Calculated properties

| crystal | system | theory | remark | result |
|---|---|---|---|---|
| a-Al₂O₃ with an OH site density of 7.2 sites/nm² | reaction Mo(CO)6 → Mo(CO)5* + CO at a full inhibitor layer of pivalic acid (bound by tBuCOOH + OH* → C5H9O2* + H2O; 3.6 per nm²), less one molecule per cell,, 1.11 nm² cell, gas at 10 Pa | transition-state theory on rev-vdW-DF2//r2SCAN+rVV10 | not checked against measurements; one patch of a glass that a learned potential made; the slab has a lower form; with estimated vibrations | log10 of the net rate per site in s⁻¹ at 150 °C, ignoring competing reactions -21.8; log10 of the net rate per site in s⁻¹ at 250 °C, ignoring competing reactions -17.7; log10 of the net rate per site in s⁻¹ at 350 °C, ignoring competing reactions -14.9 |
| the reaction Ni(tmeda)* → Ni(CH3N(CH3)CH2CHN(CH3)CH3)* + H* on Al/Ni-terminated NiAl(110) | tmeda: tetramethylethylenediamine | harmonic transition-state theory on rev-vdW-DF2 | this method missed its lab check on barriers; the barrier may be too low, as DFT didn't follow the whole path | lg(k_fwd/s⁻¹) at 200 °C 3.0; lg(k_fwd/s⁻¹) at 300 °C 4.9; lg(k_fwd/s⁻¹) at 400 °C 6.2; base-10 logarithm of the per-site reverse rate constant in s⁻¹ at 300 °C and unit coverages 6.7 |